First-principles data

non-spin-polarized r²SCAN+rVV10//rev-vdW-DF2 run on the reaction COH* → OH* + C* on IrSi(011) (remark: the same calculation in rev-vdW-DF2 missed its lab check; these minima needn't be the lowest) finished: ETS − E_min, with min the local minimum just before the transition state = 1.034 eV, reverse activation barrier from the local minimum immediately after the transition state = 1.148 eV
r²SCAN run on wurtzite CdS, 180° domain wall, (10-10) wall plane, zigzag polarity-inversion boundary (IDB*), +3% strain along both axes perpendicular to the polar axis (remark: not checked against measurements) finished: domain wall energy density = 79.3 mJ/m², Peierls barrier of the domain wall per unit area = 121.4 mJ/m², ΔP (across the wall) = 93.6 μC/cm2
PBE0-D3(BJ)//ωB97X-D3(BJ) run on gaseous 1,3,5-C6H3F3, name: 1,3,5-trifluorobenzene finished: ionisation energy (vertical) = 9.70 eV, adiabatic ionisation energy = 9.36 eV
rev-vdW-DF2//r²SCAN+rVV10 run on amorphous SiO2 after drying, with exposed, strained Si and a free OH coverage of 1.4 per nm², reaction SiH4 → SiH3* + H* (opening one of the surface's Si-O bonds), supercell area of 1.45 nm² (remark: r2SCAN+rVV10 missed its lab check on barriers; one patch of a glass that a learned potential made; the slab has a lower form) finished: ΔE‡ (from the adsorbed state) = 0.38 eV, ΔE‡ relative to the separated reactants = 0.08 eV
scalar-relativistic Hartree-Fock run on neutral Al atom interacting with a neutral Pt atom in vacuum, ΔE = E_pair − ΣE_atom, lowest electronic state identified (remark: not checked against measurements; lacks spin-orbit coupling, which matters here) finished: energy relative to the separated atoms at R = 1.5 Å = 10.39 eV, energy relative to the separated atoms at R = 1.6 Å = 5.621 eV, energy relative to the separated atoms at R = 1.8 Å = 0.639 eV, energy relative to the separated atoms at R = 2 Å = -1.164 eV
r²SCAN run on non-polar orthorhombic (Pbcn) Hf0.5Zr0.5O2 with Si on 3.12% of the cation sites, stress-free, one quasi-random Zr16Hf15SiO64 cell (remark: not checked against measurements) finished: total energy difference with respect to the polar Pca2_1 polymorph = 32.9 meV per formula unit
optB88-vdW//rev-vdW-DF2 run on cyclopentadienyl transfer from adsorbed Al(CH3CH(CH2)CH3)(Cp) to the Al/Ir-terminated IrAl(110) surface to leave adsorbed Al(CH3CH(CH2)CH3) (remark: this method puts whole depositions too far uphill) finished: ΔE_rxn (species adsorbed separately) = 0.03 eV
B2GP-PLYP-D3(BJ)//ωB97X-D3(BJ) run on gas-phase ion-pair formation e⁻ + Hmmp → (CH3)2COH⁺ + CH2OMe⁻ (rearranged) + e⁻, parent molecule: 1-methoxy-2-methyl-2-propanol (remark: not checked against measurements) finished: thermodynamic threshold energy at 0 K = 7.79 eV
G₀W₀@r²SCAN + r²SCAN+rVV10 relaxation energies run on molybdenite (molybdenum disulphide) (P63/mmc), F on the S site (remark: a charge may not be stable; a doubtful quasiparticle; not converged with the cell's size; not checked against measurements) finished: (0/-) CTL above the VBM = 1.30 eV
GGA-PBEsol run on a (110) superlattice of rock-salt MgO and CaO, 2 and 2 cation planes in turn, stress-free, space group Pmmn, pseudocubic axes a ≤ b, single domain at 0 K and fixed strain (remark: not checked against measurements; r2SCAN+rVV10 misses the rise in permittivity seen in real (Be,Mg)O films) finished: cross-plane relative permittivity εr between applied fields of ±1 MV/cm = 12.8, out-of-plane polarisation induced by a field of 1 MV/cm = 1.05 μC/cm2, stored energy density at an out-of-plane field of 1 MV/cm = 0.52 J/cm³
scalar-relativistic r²SCAN run on neutral Cl atom interacting with a neutral Au atom in vacuum, lowest state found, a positive value means Au is the positive end of the dipole finished: electric dipole moment at an internuclear distance of 1.3 Å = 1.91 D, electric dipole moment at an internuclear distance of 1.4 Å = 1.98 D, electric dipole moment at an internuclear distance of 1.5 Å = 2.06 D, electric dipole moment at an internuclear distance of 1.6 Å = 2.16 D, electric dipole moment at an internuclear distance of 1.8 Å = 2.44 D, electric dipole moment at an internuclear distance of 2 Å = 2.84 D
B2GP-PLYP-D3(BJ)//ωB97X-D3(BJ) run on Ga(SiH3)(g) + e⁻ → Ga(g) + SiH3⁻(g) (remark: not checked against measurements) finished: thermodynamic threshold energy at 0 K = 1.02 eV
r²SCAN + SOC + Boltzmann transport with a constant relaxation time run on LuHCl (R-3m), r2SCAN structure (remark: the same calculation in r2SCAN missed its lab check on Hall coefficients for a constant mean free path; without dispersion, so weakly bound layers or chains may lie too far apart; a component's sign depends on the scattering that is assumed; so anisotropic that a polycrystal's value can lie far from the mean; numerically unsure, as it hardly conducts in one direction) finished: normal Hall coefficient at 295 K (low field along a, negative for n-type conduction) = -39.9 ×10⁻¹⁰ m³/C, ordinary part of the weak-field Hall coefficient at 295 K for H//c (RH < 0 if electron-like) = 49.0 ×10⁻¹⁰ m³/C, ordinary RH at 295 K (low-field limit, directional average, negative if electron-like) = -10.2 ×10⁻¹⁰ m³/C
CCSD(T)//ωB97X-D3(BJ) run on gas-phase dissociative ionization e⁻ + ZrCpH2 → ZrH2⁺ + Cp + 2 e⁻ (remark: not checked against measurements) finished: thermodynamic threshold energy at 0 K = 11.83 eV
RPBE//r²SCAN+rVV10 run on clean (0001) surface of ruthenium, reaction Hacac → acac* + H* (by O-H scission; Hacac = acetylacetone (enol)), supercell area of 1.01 nm² (remark: r2SCAN+rVV10 missed its lab check on barriers) finished: ΔE‡ (from the adsorbed state) = 0.67 eV, ΔE‡ relative to the separated reactants = 1.11 eV
r²SCAN run on amorphous In-Ga-Zn oxide (In:Ga:Zn = 10:1:1), In atom (bonded to 5 O; 2.72 Å from the defect) at interstitial H (charge -1; as a hydroxyl; nearest metals In at 2.6 Å, Ga at 2.7 Å, In at 2.7 Å, In at 2.7 Å and In at 2.8 Å) (remark: not checked against measurements; a learned potential made the glass; it may ionize in a larger cell; metals trap two of the electrons, and in HSE06 such forms are almost never as stable as charge +1; without the cell's charged background, about 0.2 eV higher per unit of positive charge; with the core hole its sign may differ) finished: initial-state ΔBE(In 1s) vs. the In mean in the defect-free film = -0.10 eV, initial-state In 1s core-level binding energy shift relative to the same atom in the defect-free structure = 0.08 eV
a mean-field microkinetic model on optB88-vdW//rev-vdW-DF2 (worse than guessing on published processes) run on thermal ALD of PtSi on Si-terminated PtSi(011) (axes b < a < c) from Pt(MeCp)(CH3)3, then SiH3Cl, doses: 10 Pa for 2 s then 100 Pa for 10 s, with 5 s purges (remark: this model missed its lab check; growth from the precursor alone may be false; the model has no sink for the precursor's carbon, so any that stays limits growth; saturation is unsure, as dense layers rebuild the surface; no growth of PtSi, with solid SiC favoured; that may be false, as this functional puts deposition too far uphill; not yet steady) finished: net per-cycle Pt growth at 200 °C = 0.00 atoms/nm², net per-cycle Si growth at 200 °C = 0.00 atoms/nm²
detailed balance with unit sticking on optB88-vdW//rev-vdW-DF2 run on C6H6 on Ir(111) (remark: the same calculation in rev-vdW-DF2 missed its lab check on binding energies) finished: log10 k_des(200 °C) in s⁻¹ = -3.4, log10 k_des(300 °C) in s⁻¹ = 0.3, log10 k_des(400 °C) in s⁻¹ = 2.9
PBEsol on r²SCAN geometries run on cubic NiAl (nickel monoaluminide) (Pm-3m), Rh diffusion via vacancies, replacing aluminum, with an aluminum-site vacancy as its partner (remark: not checked against measurements; a lower, disordered structure isn't counted; an upper bound; activation energies built on it missed their lab check) finished: migration energy for three-dimensional diffusion = 2.26 eV, energy of the highest solute–vacancy exchange transition state above the lowest-energy solute–vacancy pair = 1.15 eV
RPBE//r²SCAN+rVV10 run on β-ZrF4(100) bearing one additional ZrF4 unit, reaction Zr(hfac)2* + F* + Hhfac(g) → Zr(hfac)3* + HF(g) at the added Zr atom (originally bonded to 6 F), cell area 1.54 nm² (remark: not checked against measurements; crowded by its periodic images) finished: reaction energy ΔE for taking up the ligand = 1.26 eV
scalar-relativistic r²SCAN run on an isolated pair of neutral Ni and Re atoms, lowest electronic state found, spin-unrestricted finished: ⟨S**2⟩ at r = 1.4 Å = 8.78, ⟨S**2⟩ at r = 1.5 Å = 8.78, ⟨S**2⟩ at r = 1.6 Å = 8.78, ⟨S**2⟩ at r = 1.8 Å = 8.79, ⟨S**2⟩ at r = 2 Å = 8.81
r²SCAN run on an O vacancy with added N near the interface of amorphous Al2O3 on bixbyite In2O3(001), 0.0 Å into the bixbyite In2O3 from interface 1 (remark: one site in one model; shallow levels aren't counted; includes a wider rearrangement of the stack) finished: stable defect charge at EF = 0, with EF measured from the VBM of bixbyite In2O3 = 3 e, energetically favored defect charge for a Fermi energy at the bottom of the bixbyite In2O3 conduction band = -1 e
DD-r²SCAN run on bixbyite In2O3 (Ia-3), interstitial O, net spin 0 μB at charge +2 and 1 μB at charge +1, in a metastable form at charge +2 (remark: from an extrapolated curve; such values missed their lab check) finished: Franck–Condon relaxation energy in charge state +2 after a vertical transition from charge state +1 = 2.15 eV, Franck–Condon relaxation energy in charge state +1 after a vertical transition from charge state +2 = 4.32 eV
r²SCAN+rVV10 on rescaled rev-vdW-DF2 geometries run on Ag in place of one Si atom 2.5 Å below the Ni/Si-terminated NiSi(111) surface, axes b < a < c (remark: the same calculation in rev-vdW-DF2 missed its lab check on pure metals) finished: substitution energy E_sub (Ag on the Si site, elemental solid reference states) = 2.03 eV, impurity segregation energy, E(this site) − E(same site type 4.9 Å deep) = 0.01 eV
PBEsol on HSE06 geometries run on Si2N2O (Cmc21), N on O's site next to interstitial H, charge +1, spin 1/2, about Cs symmetry, nucleus: N with 3 Si at 1.70 to 1.74 Å, 2.7 Å from the atom with the most spin, mean of 2 alike finished: isotropic ¹⁴N hfcc = 6.12 MHz, ¹⁴N anisotropic hyperfine constant b (A∥ = a + 2b) = 6.62 MHz, ¹⁴N quadrupole coupling constant e²qQ/h = -1.14 MHz, N↑ − N↓ in the atom's Voronoi cell = 0.130 electrons
RPBE//rev-vdW-DF2 run on RhF5 adsorbed on the Al/Rh termination of RhAl(110) (remark: the same calculation in rev-vdW-DF2 missed its lab check) finished: adsorption energy E_ads (negative = bound) = -6.04 eV, formation energy E_f with respect to solid rhodium and gaseous HF and H2 = 0.35 eV
r²SCAN on r²SCAN+rVV10 geometries run on pristine cobalt (0001) substrate, O atom (in C5MoO5; bonded to C and Mo) of reacted Mo(CO)6 (split into C5MoO5 (on Co) and CO (on Co)), surface coverage 1.19 nm⁻² (remark: other products may be lower) finished: ground-state q_Bader(O) = -1.15 e, net Bader charge of the core-ionized oxygen atom, core-hole charge included = -0.75 e, number of electrons gained by the adsorbate on core-hole formation from Bader analysis, which overestimates the charge transfer = 0.99
r²SCAN+rVV10 run on TaC/Al0.75Sc0.25N/TaC stack in short circuit ((0001)-oriented wurtzite film, C-terminated (111) electrodes), idealized single-domain stack with sharp interfaces, film of 8 cation planes with minority cations ordered in zigzag chains, its in-plane lattice imposed on TaC (NaCl prototype) (remark: the same calculation in HSE06 missed its lab check) finished: electron barrier height for polarization directed away from the interface = 2.12 eV, Φn (P pointing toward the interface) = 2.87 eV, Φp (P pointing away from the interface) = 2.11 eV, depth of the valence-band maximum below the electrode Fermi level (P toward the interface) = 1.35 eV
DD-r²SCAN run on monoclinic hafnia (P21/c), C on the O site, O site in a shell of 3 Hf, mean radius 2.08 Å, charge states +4 and +3 with net moments of 0 μB and 1 μB respectively, the +4 state being metastable (remark: it has rearranged away from the named sites; such values missed their lab check) finished: vertical transition energy for radiative electron capture, initial charge state +4 = 2.40 eV, vertical photoionization energy for electron emission from charge state +3 = 5.25 eV
r²SCAN+rVV10 run on adsorbate-free (0001) surface of the α polymorph of Al2O3, band of the Al-N stretch of N bonded to Al and two C (mixed with the motion of the slab's own bonds; one mode per cell) at the reacting site after the step SiMe3(NMe2) → SiMe3* + NMe2*, simulation cell of 1.4 nm² (remark: such values missed their lab check in r2SCAN+rVV10; the product may have lower forms) finished: harmonic frequency ω = 669 cm-1, harmonic frequency with H replaced by D = 634 cm-1
r²SCAN+rVV10 run on wurtzite AlN with La on 8.33% of the cation sites, (0001) film at +2% biaxial strain, one quasi-random Al44La4N48 cell, lowest unconstrained path found for polarization reversal in 48 formula units finished: average volume per cation in the transition-state structure = 23.17 Å^3, axial ratio c/a at the transition state = 1.569, theoretical energy band gap (at the transition state) = 3.2 eV
scalar-relativistic r²SCAN run on an isolated pair of neutral Fe and Sn atoms, lowest electronic state found, positive if the Sn end is positive finished: electric dipole moment at an internuclear distance of 0.7 Å = -0.07 D, electric dipole moment at an internuclear distance of 0.8 Å = 0.96 D, electric dipole moment at an internuclear distance of 0.9 Å = -1.48 D, electric dipole moment at an internuclear distance of 1 Å = -0.05 D, electric dipole moment at an internuclear distance of 1.1 Å = -1.63 D, electric dipole moment at an internuclear distance of 1.2 Å = -1.29 D